P63/mmc Hf(0001) on Fm-3m Na2S(111) by r²SCAN+rVV10 with HSE06 band edges (remark: this method failed a lab check: a barrier's change between two metals on one substrate) → electron injection barrier 0.250 eV, hole injection barrier 3.34 eV
film of amorphous Ta0.6Si0.4O2.3 on GaN by r²SCAN with hybrid band edges (remark: a learned potential made the glass; this method failed a lab check: barrier for electrons) → ΔEc (Ta0.6Si0.4O2.3 relative to GaN) 1.82 eV
Im-3m Na(100) on Fd-3m Ge(100) by r²SCAN+rVV10 with HSE06 band edges (remark: this method failed a lab check: a barrier's change between two metals on one substrate) → electron injection barrier 0.558 eV, hole injection barrier 0.113 eV
Mo(110)–La-terminated La2SiO5(010) (X1 oxyorthosilicate type) interface by r²SCAN+rVV10 with HSE06 band edges → electron injection barrier 2.02 eV
Fm-3m ErSb(100) on Fm-3m SrS(100) by r²SCAN+rVV10 with HSE06 band edges (remark: this method failed a lab check: a barrier's change between two metals on one substrate; 4f levels left out) → electron injection barrier 0.469 eV, hole injection barrier 2.95 eV
P63/mmc Ti(0001) on F-43m ZnSe(111)B, lattice match 4 by r²SCAN+rVV10 with HSE06 band edges (remark: this method failed a lab check: a barrier's change between two metals on one substrate) → electron injection barrier 0.873 eV, hole injection barrier 1.47 eV
Fm-3m Au(111) on R-3 CaPdF6(01-12) by r²SCAN+rVV10 with HSE06 band edges (remark: this method failed a lab check: a barrier's change between two metals on one substrate) → electron injection barrier 0.711 eV, hole injection barrier 3.72 eV
Fm-3m Co(100) on Fd-3m C(100), lattice match 2 by r²SCAN+rVV10 with HSE06 band edges (remark: this method failed a lab check: a barrier's change between two metals on one substrate) → electron injection barrier 4.57 eV, hole injection barrier 0.737 eV
Pnma Co2Si(001) on F-43m SiC(110) by r²SCAN+rVV10 with HSE06 band edges (remark: this method failed a lab check: a barrier's change between two metals on one substrate) → electron injection barrier 0.790 eV, hole injection barrier 1.43 eV
K on BeTe(110) by r²SCAN with HSE06 band edges (remark: this method failed a lab check: a barrier's change between two contacts on one III–V crystal; this method failed a lab check: a barrier's change between two nitrides or other such compounds on Si or Ge) → electron injection barrier 0.766 eV, hole injection barrier 1.64 eV
V3Ge on Si(111) by r²SCAN with HSE06 band edges → electron injection barrier 0.451 eV, hole injection barrier 0.668 eV
monolayer ZrSe2 on TaS2 by r²SCAN+rVV10 with HSE06 band edges (remark: this method failed a lab check: a barrier's change between two contacts, against spectra) → electron injection barrier 0.985 eV, hole injection barrier 0.0572 eV
P63/mmc Ru(10-10) on P63/mmc BN(0001) by r²SCAN+rVV10 with HSE06 band edges (remark: this method failed a lab check: a barrier's change between two metals on one substrate) → electron injection barrier 2.33 eV, hole injection barrier 3.19 eV
Ti5Si3 in contact with Cd2SeTe(001) by r²SCAN with HSE06 band edges (remark: this method failed a lab check: a barrier's change between two contacts on one III–V crystal; this method failed a lab check: a barrier's change between two nitrides or other such compounds on Si or Ge) → electron injection barrier -0.145 eV, hole injection barrier 1.24 eV
Pm-3m SrMg(110) on Fm-3m SrF2(111), lattice match 4 by r²SCAN+rVV10 with HSE06 band edges (remark: this method failed a lab check: a barrier's change between two metals on one substrate) → electron injection barrier 1.63 eV, hole injection barrier 7.44 eV
Be(0001)–La2O3(0001) (A-type sesquioxide type) interface by r²SCAN+rVV10 with HSE06 band edges → electron injection barrier 2.37 eV
Pnma Co2Si(101) on P42/mnm SnO2(110) by r²SCAN+rVV10 with HSE06 band edges (remark: this method failed a lab check: a barrier's change between two metals on one substrate) → electron injection barrier -0.127 eV, hole injection barrier 2.98 eV
Fm-3m Pd(100) on Pm-3m SrTiO3(100) by r²SCAN+rVV10 with HSE06 band edges (remark: this method failed a lab check: a barrier's change between two metals on one substrate) → electron injection barrier 0.683 eV, hole injection barrier 2.65 eV
P42/mnm IrO2(100) on Pna21 MgGeN2(010) by r²SCAN+rVV10 with HSE06 band edges (remark: this method failed a lab check: a barrier's change between two metals on one substrate) → electron injection barrier 2.43 eV, hole injection barrier 1.74 eV
monolayer MoSSe (Se side down) on Ti(10-11) by r²SCAN+rVV10 with HSE06 band edges (remark: the sheet didn't stay whole; this method failed a lab check: a barrier's change between two contacts, against spectra) → electron injection barrier 0.937 eV, hole injection barrier 1.01 eV
Fm-3m Co2FeAl(110) on F-43m BeS(110) by r²SCAN+rVV10 with HSE06 band edges (remark: this method failed a lab check: a barrier's change between two metals on one substrate) → electron injection barrier 1.50 eV, hole injection barrier 2.58 eV
Pt(001) on MgGa2O4(001) (spinel structure) by r²SCAN+rVV10 with HSE06 band edges → electron injection barrier 2.19 eV
C2/c Pd5B2(11-1) on Pm-3m BaSnO3(110) by r²SCAN+rVV10 with HSE06 band edges (remark: this method failed a lab check: a barrier's change between two metals on one substrate) → electron injection barrier -0.406 eV, hole injection barrier 2.99 eV
Fm-3m Al(100) on P4/mmm K2PdCl4(111) by r²SCAN+rVV10 with HSE06 band edges (remark: this method failed a lab check: a barrier's change between two metals on one substrate) → electron injection barrier 0.477 eV, hole injection barrier 2.57 eV
Fm-3m TiN(100) on Pm-3m RbCaF3(100) by r²SCAN+rVV10 with HSE06 band edges (remark: this method failed a lab check: a barrier's change between two metals on one substrate) → electron injection barrier 1.31 eV, hole injection barrier 7.41 eV
Pt2Ge on ZnS(001) by r²SCAN with HSE06 band edges (remark: this method failed a lab check: a barrier's change between two contacts on one III–V crystal; this method failed a lab check: a barrier's change between two nitrides or other such compounds on Si or Ge) → electron injection barrier 1.77 eV, hole injection barrier 1.59 eV
RuAl(110)–ZrO2(110) (polar orthorhombic hafnia structure) interface by r²SCAN+rVV10 with HSE06 band edges → electron injection barrier 2.01 eV
Fm-3m Ni(100) on Fm-3m HgF2(100) by r²SCAN+rVV10 with HSE06 band edges (remark: this method failed a lab check: a barrier's change between two metals on one substrate) → electron injection barrier 0.208 eV, hole injection barrier 2.28 eV
Fm-3m YH2(111) on P63mc BeO(11-20) by r²SCAN+rVV10 with HSE06 band edges (remark: this method failed a lab check: a barrier's change between two metals on one substrate) → electron injection barrier 4.17 eV, hole injection barrier 5.42 eV
Ir in contact with In2AsP(110) by r²SCAN with HSE06 band edges (remark: this method failed a lab check: a barrier's change between two contacts on one III–V crystal; this method failed a lab check: a barrier's change between two nitrides or other such compounds on Si or Ge) → electron injection barrier -0.272 eV, hole injection barrier 1.02 eV
1L SnS in contact with Nb2CS2 by r²SCAN+rVV10 with HSE06 band edges (remark: this method failed a lab check: a barrier's change between two contacts, against spectra) → electron injection barrier 1.86 eV, hole injection barrier 0.275 eV
1L GeSe in contact with VN(100) by r²SCAN+rVV10 with HSE06 band edges (remark: this method failed a lab check: a barrier's change between two contacts, against spectra) → electron injection barrier 0.323 eV, hole injection barrier 1.55 eV